An In atom occupying a Hf lattice site adjacent to a Lu atom occupying a Hf lattice site (In_{Hf}–Lu_{Hf}) in monoclinic hafnium oxide (space group P2₁/c, #14) (charge -1, spin 1/2, about C1 symmetry, nucleus: Lu with 7 O at 2.15 to 2.30 Å, part of the defect, 2.23 Å from the atom with the most spin) was studied in r2SCAN on HSE06 geometries (remark: this charge is never the stable one; the isotropic part lacks core polarization), where its ¹⁷⁵Lu isotropic hyperfine coupling constant A_iso equals -24.7 MHz and its anisotropic ¹⁷⁵Lu hyperfine constant b (A∥ = a + 2b) equals 2.28 MHz.